DFT results

* silicon (100) surface in the 2×1 reconstruction with one hydrogen atom bonded to each dimer atom, surface Si atom (bonded to 3 Si, and to C of the adsorbate; level with the adsorbate-free surface's top heavy atom) beside reacted C2H4 (turned into C2H5 (with H from the slab, on Si)), coverage 0.85 per nm²: r2SCAN+rVV10 (remark: other products may be lower) shortest bond length Si-Si 2.36 Å, longest bond length Si-Si 2.40 Å, bond length Si-C (to the adsorbate) 1.89 Å